[DFT-LDA] shandite Ni3Pb2S2, +1.5% (0001) biaxial strain: strain energy = 3.352 meV per atom, direction-averaged in-plane stress σ_ip (positive for tension) = 1.949 GPa
[MACE-MPA-0 (machine-learned potential)] smithsonite (ZnCO3), +1.6% (0001) biaxial strain: strain energy = 3.910 meV per atom, direction-averaged in-plane stress σ_ip (positive for tension) = 3.912 GPa
[MACE-MPA-0 (machine-learned potential)] TaMo2 (Fmmm), -0.75% biaxial strain in the (001) plane: strain energy = 2.532 meV per atom, direction-averaged in-plane stress σ_ip (positive for tension) = -3.315 GPa
[PET-OMAD-S (machine-learned potential)] InI, 2D form, biaxially strained in plane by -0.8%: strain energy = 0.707 meV per atom, mean in-plane stress (σ_xx + σ_yy)/2 (negative in compression) = -0.254 N/m
[SevenNet-l3i5 (machine-learned potential)] Ti4Co5Pt (P4/mmm, #123), +2% (001) biaxial strain: strain energy = 5.735 meV per atom, direction-averaged in-plane stress σ_ip (positive for tension) = 3.611 GPa
[PET-OMat-S (machine-learned potential)] CoNi2Si6 (P-3m1), +1% biaxial strain in the (0001) plane: strain energy = 1.934 meV per atom, direction-averaged in-plane stress σ_ip (positive for tension) = 2.377 GPa
[CHGNet 0.3.0 (machine-learned potential)] Co3Pt2Ni3 (P-4m2, #115), +2% biaxial strain parallel to (001), zero out-of-plane strain: strain energy = 10.80 meV per atom, direction-averaged in-plane stress σ_ip (positive for tension) = 6.982 GPa
[r2SCAN meta-GGA] Ba2SrTi3O9 (Cmmm), -1.2% uniaxial strain along [100]: strain energy = 1.846 meV per atom, uniaxial stress σ (positive in tension) = -3.694 GPa
[DFT-LDA] chalcopyrite CuInSe2 (I-42d, #122), +2.4% biaxial strain parallel to (100), zero out-of-plane strain: strain energy = 11.61 meV per atom, direction-averaged in-plane stress σ_ip (positive for tension) = 3.056 GPa
[MACE-MPA-0+D3(BJ) (machine-learned potential)] ordered Sb2S1.5Te1.5 (C2/m, #12), -1.5% (100) biaxial strain: strain energy = 2.339 meV per atom, direction-averaged in-plane stress σ_ip (positive for tension) = -0.885 GPa
[Buckingham (force field)] rutile TiO2 (P42/mnm, #136), +0.75% (001) biaxial strain: strain energy = 1.585 meV per atom, direction-averaged in-plane stress σ_ip (positive for tension) = 3.310 GPa
[PET-OMAD-S (machine-learned potential)] ordered Mg0.25Zn0.75Se (P3m1, #156), +4.5% biaxial strain parallel to (0001), zero out-of-plane strain: strain energy = 35.72 meV per atom, direction-averaged in-plane stress σ_ip (positive for tension) = 4.947 GPa
[PBE+D3(BJ)] ordered Zr0.5Ti0.5Se2 (P2/m, #10), +3% biaxial strain parallel to (100), zero out-of-plane strain: strain energy = 15.44 meV per atom, direction-averaged in-plane stress σ_ip (positive for tension) = 3.610 GPa
[PET-MAD-S 1.6 (machine-learned potential)] RuAl2 (Fddd), +2% uniaxial strain along [100], other dimensions held: strain energy = 5.473 meV per atom, uniaxial stress σ (positive in tension) = 6.246 GPa
[PET-MAD-S 1.6 (machine-learned potential)] Cd3Se3O10 (P21, #4), -4.5% biaxial strain parallel to (010), zero out-of-plane strain: strain energy = 24.05 meV per atom, direction-averaged in-plane stress σ_ip (positive for tension) = -6.689 GPa
[AM05+U] antiferrodistortive SrTiO3, -3% biaxial strain parallel to (001), zero out-of-plane strain: strain energy = 29.62 meV per atom, direction-averaged in-plane stress σ_ip (positive for tension) = -13.63 GPa
[MACE-MPA-0 (machine-learned potential)] tetragonal Mo5Si3 (I4/mcm, #140), +1% (001) biaxial strain: strain energy = 4.775 meV per atom, direction-averaged in-plane stress σ_ip (positive for tension) = 5.244 GPa
[PET-OMat-S (machine-learned potential)] Ti3SiSe8 (C2/m), -1.6% biaxial strain in the (100) plane: strain energy = 3.977 meV per atom, direction-averaged in-plane stress σ_ip (positive for tension) = -1.870 GPa
[DFT (PBEsol)] InGa2AlO6 (R3), -3% uniaxial strain along [11-20], other dimensions held: strain energy = 11.46 meV per atom, uniaxial stress σ (positive in tension) = -11.86 GPa
[DFT (PBE)] SrCeO3 (P3m1), -3% biaxial strain in the (0001) plane, other dimensions held: strain energy = 29.18 meV per atom, direction-averaged in-plane stress σ_ip (positive for tension) = -10.21 GPa
[GFN1-xTB (tight binding)] InGa2N3 (P3m1), +2.4% uniaxial strain along [1-100]: strain energy = 2.933 meV per atom, uniaxial stress σ (positive in tension) = 2.730 GPa
[Stillinger-Weber (force field)] CdZnSSe (Pmm2), +3.6% uniaxial strain along [010]: strain energy = 9.247 meV per atom, uniaxial stress σ (positive in tension) = 3.448 GPa
[PBE+D3(BJ)] In2Ga6Se5S3 (P3m1, #156), -2.25% (0001) biaxial strain: strain energy = 9.266 meV per atom, direction-averaged in-plane stress σ_ip (positive for tension) = -2.650 GPa
[DFT (PBEsol)] GaSe, 2D form, biaxially strained in plane by +1.2%: strain energy = 1.970 meV per atom, mean in-plane stress (σ_xx + σ_yy)/2 (negative in compression) = 1.070 N/m
[PET-OMat-S (machine-learned potential)] ordered AgCl0.5Br0.5 (R-3m, #166), +3% biaxial strain parallel to (0001), zero out-of-plane strain: strain energy = 10.62 meV per atom, direction-averaged in-plane stress σ_ip (positive for tension) = 2.251 GPa
[SevenNet-0 (machine-learned potential)] RuCoNi (Cm, #8), +2.4% (100) biaxial strain: strain energy = 6.232 meV per atom, direction-averaged in-plane stress σ_ip (positive for tension) = 3.293 GPa
[SevenNet-0+D3(BJ) (machine-learned potential)] Bi4O4Cl3Br (Amm2, #38), +3% biaxial strain parallel to (001), zero out-of-plane strain: strain energy = 17.77 meV per atom, direction-averaged in-plane stress σ_ip (positive for tension) = 4.628 GPa
[PET-OMat-S (machine-learned potential)] TiPtSiGe (Pmn21), +3% uniaxial strain along [100], other dimensions held: strain energy = 6.783 meV per atom, uniaxial stress σ (positive in tension) = 4.368 GPa
[GFN1-xTB (tight binding)] AgCuCl2 (P3m1), +2.4% biaxial strain in the (0001) plane: strain energy = 4.197 meV per atom, direction-averaged in-plane stress σ_ip (positive for tension) = 1.218 GPa
[DFT (PBE)] Cu4InGa3O8 (P-3m1, #164), -3% (0001) biaxial strain: strain energy = 17.14 meV per atom, direction-averaged in-plane stress σ_ip (positive for tension) = -7.660 GPa
[PET-OMat-S+D3(BJ) (machine-learned potential)] SnCdTe2 (R3m), +1.5% shear strain between [1-100] and [11-20]: strain energy = 0.245 meV per atom, shearing stress (τ) = 0.140 GPa
[DFT (PBE)] Nb2O5 (Pmmn), +2.4% biaxial strain in the (001) plane (remark: doubtful): strain energy = 19.51 meV per atom